{"compound": "H interstitial in amorphous In-Ga-Mg-O (In:Ga:Mg = 1:1:1)", "system": "charge: -1, H–Ga bond: 1.67 Å, H–Mg bond: 2.15 Å, nearest O to H: 2.49 Å", "method": "r2SCAN", "remark": "a learned potential made the glass; this method's wavenumbers just missed their lab check", "highest harmonic wavenumber of H [cm-1]": 1534, "Bader charge on H [e]": -0.56}